Formula & System & Functional & Remark & Core-level Si 2p3/2 binding energy (from the vacuum level of the adsorbate-free surface, calibrated to one measured line) [eV] & Core-level Si 2p3/2 binding-energy shift (relative to the substrate's own line) [eV] \\
\hline
silicon (100) surface (2×1) whose dimers each carry one hydrogen atom and one NH2 group, with all the groups on the same side of the row & surface Si atom (bonded to N and 2 Si, and to O of the adsorbate; 1.6 Å below the adsorbate-free surface's top heavy atom) beside reacted CO2 (inserted into a surface Si-Si bond), surface coverage 0.85 nm⁻² & PBEsol ΔSCF on r2SCAN+rVV10 geometries & other products may be lower & 104.75 & 1.37 \\